First-principles data

| crystal | symmetry | case | functional | summed spin population Σρ(Si) [electrons] | summed spin population Σρ(Zn) [electrons] |
|---|---|---|---|---|---|
| diamond cubic Si | Fd-3m | complex of Zn at a substitutional site and a lattice vacancy, charge -2, spin 1, about C3v symmetry | DD-PBE0 on HSE06 geometries | 1.98 | 0.02 |